Crystal  System  Theory  Remark  E_3 + E_2 − EN (adsorbed clusters, N the total number of atoms) [eV]
5-atom Mn cluster on the bare GaAs(110) surface  lowest form found, unreacted with the surface  r2SCAN+rVV10  this method missed its lab check; includes a change of depth between the clusters; a larger cell may hold a lower, longer shape; rests on an intact structure that is metastable against reacting with the surface; the flat form isn't level  0.39